Simulation summary

RPBE gives W3/Ru(0001) (lowest-energy structure found, unreacted with the surface) (remark: the same calculation in r2SCAN+rVV10 missed its lab check) an island binding energy per atom with respect to well-separated adatoms (> 0 if bound) of -0.03 eV, an energy required to detach a single atom from the cluster onto the bare surface as an isolated adatom of 0.16 eV, an energy per atom relative to the bulk metal of 1.37 eV and an E$_b$/n relative to isolated gas-phase atoms (positive = bound) of 6.28 eV.